{"formula": "Si-Ge bond breaking by OH⁻(aq) in SiGe modeled as a Si(GeH3)3-GeH3 cluster", "case": "microsolvated by 3 extra waters, 1 mol/L etchant, associative route", "xc": "r2SCAN-D4/SMD//B3LYP-D4", "remark": "this method missed its lab check; ωB97M-V's barriers for Ge and SiGe are far above those from measured etch rates", "ΔG‡ at 25 °C (maximum rise in G from the reactants or any prior minimum) [kJ/mol]": 63.7, "log10 of the pseudo-first-order Eyring rate constant per bond in s⁻¹ at 25 °C and 1 mol/L etchant": 1.6}
{"formula": "H3PO4-aided aqueous reaction of water with the SiO2 model cluster Si(OH)3-OSi(OH)3 that breaks the Si–O bond", "case": "microsolvated by 3 extra waters, 1 mol/L etchant, associative route", "xc": "PBE0-D3(BJ)/SMD//B3LYP-D4", "remark": "this method missed its lab check; a lower path may exist", "ΔG‡ at 25 °C (maximum rise in G from the reactants or any prior minimum) [kJ/mol]": 99.6, "log10 of the pseudo-first-order Eyring rate constant per bond in s⁻¹ at 25 °C and 1 mol/L etchant": -4.7}
{"formula": "aqueous cleavage of the Si-O bond of Si(CH3)3-OSi(OH)3 (a cluster model of a silylated oxide or low-k film) by HF with H3PO4", "case": "explicit solvation by 3 extra waters, 1 molar etchant in preassociated form, direct channel, not via an adduct", "xc": "r2SCAN-D4/SMD//B3LYP-D4", "remark": "this method missed its lab check", "ΔG‡ at 25 °C (maximum rise in G from the reactants or any prior minimum) [kJ/mol]": 88.0, "lg(k/s⁻¹) per bond from Eyring theory at 25 °C and c(preassociated etchant) = 1 mol/L": -2.6}
{"formula": "aqueous cleavage of the In-O bond of In(OH)2(H2O)-OZn(OH)(H2O)2 (a cluster model of an oxide of In, Ga, Zn or Sn, such as IGZO or ITO) by F⁻", "case": "explicit solvation by 3 further H2O, 1 mol dm⁻³ etchant, mechanism in which the metal first coordinates the new ligand", "xc": "LC-ωPBE-D3(BJ)/SMD//B3LYP-D4", "remark": "this method missed its lab check; the metal has fewer neighbors than in many solids, so may react far more easily than its film; the metal may hold too few waters; ωB97M-V's barriers on metals are below measured ones; forms with a further bridge, which can be much lower, were left out", "ΔG‡ at 25 °C (maximum rise in G from the reactants or any prior minimum) [kJ/mol]": 39.1, "log10 of the pseudo-first-order Eyring rate constant per bond in s⁻¹ at 25 °C and 1 mol/L etchant": 5.9}
{"formula": "aqueous cleavage of the Si-H bond of Si(NH2)3-H (a cluster model of hydrogen-rich nitride or polysilazane) by water", "case": "associative route in pure H₂O, 3 explicit waters in addition to the reactants", "xc": "ωB97M-V/C-PCM//B3LYP-D4", "remark": "this method missed its lab check; probably overstates the barrier, as another protonated group would leave first", "Gibbs free energy barrier at 25 °C (largest rise from the reactants or any preceding minimum, including off-path minima) [kJ/mol]": 83.9, "lg(k/s⁻¹) per bond from Eyring theory in pure H2O at 25 °C": -1.9}
{"formula": "aqueous reaction of HF with Si(OH)3-OB(OH)2 (a model cluster for borosilicate glass) that breaks the Si–O bond", "case": "microsolvated by 3 extra waters, 1 mol/L etchant, associative route", "xc": "DLPNO-CCSD(T)/CBS//B3LYP-D4 plus ωB97M-V/SMD solvation", "remark": "this method missed its lab check", "ΔG‡ at 25 °C (maximum rise in G from the reactants or any prior minimum) [kJ/mol]": 74.4, "log10 of the pseudo-first-order Eyring rate constant per bond in s⁻¹ at 25 °C and 1 mol/L etchant": -0.2}
{"formula": "wet-etch step in which aqueous F⁻ breaks the Si(OH)F-Si bond on a Si(100)-like edge of the H-capped Si10 cage", "case": "microsolvated by 3 extra waters, 1 mol/L etchant, associative route", "xc": "PBE0-D3(BJ)/SMD//B3LYP-D4", "remark": "this method missed its lab check", "ΔG‡ at 25 °C (maximum rise in G from the reactants or any prior minimum) [kJ/mol]": 29.2, "log10 of the pseudo-first-order Eyring rate constant per bond in s⁻¹ at 25 °C and 1 mol/L etchant": 7.7}
{"formula": "the aqueous cleavage of the Si-C bond of Si(OH)3-CH(SiH3)2 (a cluster model of SiC or SiCO) by water", "case": "3 further explicit waters, in pure water, associative path", "xc": "PBE0-D3(BJ)/SMD//B3LYP-D4", "remark": "this method missed its lab check", "ΔG‡ at 25 °C (maximum rise in G from the reactants or any prior minimum) [kJ/mol]": 145.5, "lg(k/s⁻¹) per bond from Eyring theory in pure H2O at 25 °C": -12.7}
{"formula": "Sc-O bond breaking by HF2⁻(aq) in Sc2O3 modeled as a Sc(OH)F(H2O)-OSc(OH)2(H2O) cluster", "case": "explicit solvation by 3 further H2O, 1 mol dm⁻³ etchant, mechanism in which the metal first coordinates the new ligand", "xc": "ωB97M-V/SMD//B3LYP-D4", "remark": "this method missed its lab check; the metal has fewer neighbors than in many solids, so may react far more easily than its film; the metal may hold too few waters; ωB97M-V's barriers on metals are below measured ones; forms with a further bridge, which can be much lower, were left out", "ΔG‡ at 25 °C (maximum rise in G from the reactants or any prior minimum) [kJ/mol]": 55.7, "log10 of the pseudo-first-order Eyring rate constant per bond in s⁻¹ at 25 °C and 1 mol/L etchant": 3.0}
{"formula": "oxidation by aqueous HO2⁻ of the Si-Si bond at a (100)-like Si(OH)2-Si edge site of the H-terminated Si10 cage model of silicon", "case": "3 extra explicit H2O, [etchant] = 1 M, multistep oxidation pathway", "xc": "LC-ωPBE-D3(BJ)/SMD//B3LYP-D4", "remark": "this method missed its lab check", "ΔG‡ at 25 °C (maximum rise in G from the reactants or any prior minimum) [kJ/mol]": 48.9, "log10 of the pseudo-first-order Eyring rate constant per bond in s⁻¹ at 25 °C and 1 mol/L etchant": 4.2}
{"formula": "In–O bond cleavage by F⁻ in the indium silicate cluster model In(OH)2(H2O)-OSi(OH)3 in aqueous solution", "case": "+3 explicit H₂O, c(etchant) = 1 mol/L, metal first coordinates the entering group, alternative to the most favorable path found", "xc": "ωB97M-V/C-PCM//B3LYP-D4", "remark": "this method missed its lab check; the metal has fewer neighbors than in many solids, so may react far more easily than its film; the metal may hold too few waters; ωB97M-V's barriers on metals are below measured ones; forms with a further bridge, which can be much lower, were left out", "ΔG‡ at 25 °C (maximum rise in G from the reactants or any prior minimum) [kJ/mol]": 38.2}
{"formula": "Si–H bond cleavage by water, assisted by aqueous H3PO4, in SiH(SiH3)2-H (a cluster model of Si)", "case": "explicit solvation by 3 extra waters, 1 molar etchant, direct channel, not via an adduct", "xc": "DLPNO-CCSD(T)/CBS//B3LYP-D4 plus ωB97M-V/SMD solvation", "remark": "this method missed its lab check", "ΔG‡ at 25 °C (maximum rise in G from the reactants or any prior minimum) [kJ/mol]": 151.4, "log10 of the pseudo-first-order Eyring rate constant per bond in s⁻¹ at 25 °C and 1 mol/L etchant": -13.7}
{"formula": "oxidative attack of HO2⁻ on the Si–Si bond of the SiH2F–SiH3 cluster model of Si in water", "case": "3 extra explicit H2O, [etchant] = 1 M, multistep oxidation pathway", "xc": "PBE0-D3(BJ)/SMD//B3LYP-D4", "remark": "this method missed its lab check", "ΔG‡ at 25 °C (maximum rise in G from the reactants or any prior minimum) [kJ/mol]": 23.4, "log10 of the pseudo-first-order Eyring rate constant per bond in s⁻¹ at 25 °C and 1 mol/L etchant": 8.7}
{"formula": "neutral Si–N hydrolysis of Si(NH2)(OH)2-NHSiH3 (Si3N4 cluster model) in water", "case": "associative route in pure H₂O, 3 explicit waters in addition to the reactants", "xc": "PBE0-D3(BJ)/SMD//B3LYP-D4", "remark": "this method missed its lab check; ωB97M-V's Si-N barriers are far below those from measured etch rates", "ΔG‡ at 25 °C (maximum rise in G from the reactants or any prior minimum) [kJ/mol]": 44.7, "lg(k/s⁻¹) per bond from Eyring theory in pure H2O at 25 °C": 5.0}
{"formula": "Al-O bond breaking by H2PO4⁻(aq) in Al2O3 modeled as an Al(OH)2(H2O)-OAl(OH)2(H2O) cluster", "case": "+3 explicit H₂O, c(etchant) = 1 mol/L, metal first coordinates the entering group, alternative to the most favorable path found", "xc": "ωB97M-V/SMD//B3LYP-D4", "remark": "this method missed its lab check; the metal has fewer neighbors than in many solids, so may react far more easily than its film; the metal may hold too few waters; ωB97M-V's barriers on metals are below measured ones; forms with a further bridge, which can be much lower, were left out", "ΔG‡ at 25 °C (maximum rise in G from the reactants or any prior minimum) [kJ/mol]": 39.2}
{"formula": "Ge-O bond breaking by HF2⁻(aq) in GeO2 modeled as a Ge(OH)F2-OGe(OH)3 cluster", "case": "microsolvated by 3 extra waters, 1 mol/L etchant, associative route", "xc": "LC-ωPBE-D3(BJ)/SMD//B3LYP-D4", "remark": "this method missed its lab check", "Gibbs free energy barrier at 25 °C (largest rise from the reactants or any preceding minimum, including off-path minima) [kJ/mol]": 38.2, "log10 of the pseudo-first-order Eyring rate constant per bond in s⁻¹ at 25 °C and 1 mol/L etchant": 6.1}